First-principles data

a bilayer of MoSSe (Se-Mo-S from the bottom) on MoSSe (S-Mo-Se from the bottom) sliding from AbA BcB to AbA CaC stacking, under a vertical pressure of 8 GPa, sites lettered from the bottom, anions in capitals by rev-vdW-DF2 (remark: not checked against measurements; sensitive to the choice of valence shells) → sliding barrier 62.67 meV per unit cell, sliding barrier per area 6.946 meV/Å², peak interlayer shear stress 1865 MPa